Calculated properties

When KSbO2 (R-3m) is calculated with SCAN (remark: doubtful: the gap is so narrow that the bands may be inverted), the directional harmonic mean hole mass ⟨1/mh*⟩⁻¹ is 1.991 m_0.
When trigonal ordered Cd₀.₂₅Hg₀.₂₅Zn₀.₅Te (P3m1) is calculated with DFT (PBE), the directional harmonic mean hole mass ⟨1/mh*⟩⁻¹ is 0.116 m_0.
We ran DFT-LDA on cubic ZrPbSr₂O₆ (Fm3̄m) (remark: doubtful) and found that its directional harmonic mean hole mass ⟨1/mh*⟩⁻¹ is 1.223 m_0.
We ran DFT (PBEsol) on brookite (TiO₂) and found that its directional harmonic mean hole mass ⟨1/mh*⟩⁻¹ is 1.454 m_0. In experiments on TiO2 (anatase, I41/amd), the hole mass is 0.8 m_e (298 K).
We ran optB88-vdW on rhombohedral ordered ZnSn₀.₅Si₀.₅O₃ (R3) and found that its directional harmonic mean hole mass ⟨1/mh*⟩⁻¹ is 2.198 m_0.
We ran rSCAN on hexagonal Tl₃ClBr₂ (P6̄m2) ((0001)-plane biaxial strain: +2.4%) and found that its directional harmonic mean hole mass ⟨1/mh*⟩⁻¹ is 0.458 m_0.
When TiMoN2O2 (C2/m) (+1% biaxial strain in the (010) plane) is calculated with GLLB-SC (remark: doubtful), the directional harmonic mean hole mass ⟨1/mh*⟩⁻¹ is 2.366 m_0.
We ran DFT (PBEsol) on monoclinic Sc₃InO₆ (Cm) and found that its directional harmonic mean hole mass ⟨1/mh*⟩⁻¹ is 2.551 m_0.
We ran DFT-LDA on monoclinic ordered Mg₀.₅Zn₀.₅Se (Cm) (-1.2% uniaxial deformation along [001]) and found that its directional harmonic mean hole mass ⟨1/mh*⟩⁻¹ is 0.375 m_0.
We ran DFT (r2SCAN) on monoclinic AlScYN₃ (Cm) ([010] axis strained by +3%, remaining dimensions unchanged) and found that its directional harmonic mean hole mass ⟨1/mh*⟩⁻¹ is 0.438 m_0, its E_strained − E_unstrained is 11.75 meV per atom and its uniaxial stress (tension positive) is 10.75 GPa.
We ran DFT (PBEsol) on Sr2SO5 (C2/m) (remark: doubtful) and found that its directional harmonic mean hole mass ⟨1/mh*⟩⁻¹ is 2.178 m_0.
We ran LAK on monoclinic SnCdO₃ (C2/m) ((001)-plane biaxial strain: -2%) (remark: doubtful) and found that its directional harmonic mean hole mass ⟨1/mh*⟩⁻¹ is 4.510 m_0.
We ran DFT (r2SCAN) on tetragonal TiHfSr₃O₇ (I4mm) and found that its directional harmonic mean hole mass ⟨1/mh*⟩⁻¹ is 1.430 m_0.
We ran PBE+D3(BJ) on WMo3S8 (Pmm2) (+2.4% biaxial strain in the (001) plane) and found that its directional harmonic mean hole mass ⟨1/mh*⟩⁻¹ is 0.754 m_0, its E_strained − E_unstrained is 8.107 meV per atom and its average in-plane stress (tensile positive) is 3.131 GPa.
When Ga2Al3P3As2 (R3m) (+0.75% biaxial strain in the (0001) plane) is calculated with DFT (PBE), the directional harmonic mean hole mass ⟨1/mh*⟩⁻¹ is 0.226 m_0, the E_strained − E_unstrained is 1.199 meV per atom and the average in-plane stress (tensile positive) is 1.234 GPa.
We ran DFT-LDA on monoclinic ordered W₀.₂₅Mo₀.₇₅O₃ (Pm) and found that its directional harmonic mean hole mass ⟨1/mh*⟩⁻¹ is 1.722 m_0.